Simulation summary

* V4Mo3Ru in P4/mmm: LAK density of states within about 0.2 eV of the Fermi level 0.533 states/eV per atom
* Ru7Co in Fm-3m: hybrid DFT (HSE06) density of states within about 0.2 eV of the Fermi level 0.785 states/eV per atom, elastic constant C11 574.5 GPa, elastic constant C12 231.2 GPa
* FeAlSi2 in Cmcm, +3% uniaxial strain along [001]: DFT (r2SCAN) density of states within about 0.2 eV of the Fermi level 0.338 states/eV per atom, energy relative to the unstrained cell 8.519 meV/atom, uniaxial stress, positive in tension 7.240 GPa
* Re2MoTe6 in C2/m, at 4 GPa: optB88-vdW density of states within about 0.2 eV of the Fermi level 0.526 states/eV per atom
* WTiSi2 in Pmn21, -3.6% biaxial strain in the (010) plane, other dimensions held: DFT-LDA density of states within about 0.2 eV of the Fermi level 0.566 states/eV per atom, energy relative to the unstrained cell 59.48 meV/atom, mean in-plane stress, positive in tension -20.48 GPa
* Sc5CoGa4 in P4/mmm, -3% biaxial strain in the (001) plane, other dimensions held: LDA (VWN) density of states within about 0.2 eV of the Fermi level 0.465 states/eV per atom, spin polarisation near the Fermi level -0.41 %, largest spin moment on one atom 0.559 μB
* Zr3Ti3Sn2Ge in P-62m: DFT-LDA density of states within about 0.2 eV of the Fermi level 0.575 states/eV per atom
* BaZnSb2 in P4/nmm, +0.8% biaxial strain in the (001) plane: r²SCAN+SOC density of states within about 0.2 eV of the Fermi level 0.149 states/eV per atom, energy relative to the unstrained cell 1.041 meV/atom, mean in-plane stress, positive in tension 0.691 GPa